crystal & symmetry & system & method & WF [eV] \\
\hline
Au$_2$AgZn(11-20) & R-3m & 8.6 Å film & DFT-PBEsol & 4.53 \\